DFT results

At the DFT (r2SCAN) level, a neutral nickel vacancy (site 1 of 3) in Ni3 Pt1 Si4 Ti4 in Pm, no. 6 (24-atom cell) shows a mean outward relaxation of the nearest neighbours around the defect of -0.129 angstrom and a greatest distance moved by any host atom of 0.149 angstrom.
According to DFT (r2SCAN), neutral antisite niobium on the sodium sublattice in Li1 Na1 Nb2 O6 in R3, no. 146 (40-atom cell) has a mean outward relaxation of the nearest neighbours around the defect of -0.183 angstrom and a greatest distance moved by any host atom of 0.382 angstrom.